DFT results

We ran rVV10 on NbW2Se4Te2 (P3m1) and found that its formation energy from the elements is -0.36 eV atom⁻¹.